At the harmonic transition-state theory on RPBE//rev-vdW-DF2 level, *CH3CH(CH3)NCHCH → *CH3CH(CH3)N + *C2H2 on the Al-terminated (10-11) facet of Ni2Al3 shows a log₁₀ of the forward rate constant kf (s⁻¹) at 200 °C of -2.8, a log₁₀ of the forward rate constant kf (s⁻¹) at 300 °C of 0.0, a log₁₀ of the forward rate constant kf (s⁻¹) at 400 °C of 1.9 and a common logarithm of the rate constant of the back reaction in s⁻¹ per site, at 300 °C and unit coverages of -2.6.